First-principles data

Crystal, System, Method, Remark, Result
Ga on Hf's site near the interface of amorphous HfO2 on amorphous InGaZnO4, "0.6 Å into the amorphous HfO2 from interface 2, at a site bonded to 8 O", HSE06, one site in one model; shallow levels aren't counted, stable charge with the Fermi level at the VBM of amorphous InGaZnO4 1 e; stable charge with the Fermi level at the CBM of amorphous InGaZnO4 -1 e
near-interface N_O in a-SiO2/a-InGaZnO4 (model 2), 6.4 Å into the amorphous InGaZnO4 from interface 1, HISS, one site in one model; shallow levels aren't counted; includes a wider rearrangement of the stack; a more oxidized form may be more stable, stable charge with the Fermi level at the VBM of amorphous InGaZnO4 5 e
nitrogen substituting for oxygen near the interface of amorphous Al2O3 on amorphous InGaZnO4, 0.2 Å into the amorphous InGaZnO4 from interface 1, TASK, one site in one model; shallow levels aren't counted; includes a wider rearrangement of the stack; its depth differs with its charge, stable charge with the Fermi level at the VBM of amorphous InGaZnO4 5 e